Q: What does MACE-MPA-0 (machine-learned potential) give for Rh7Ni2 [P-31m]?
A: The formation energy per atom is 0.03 eV/atom.

Q: What does GGA-PBEsol give for the (110) facet of IrAgCs₂Cl₆ [Fm-3m, cubic] (10.7-Å-thick slab)?
A: The specific surface energy is 0.26 J/m².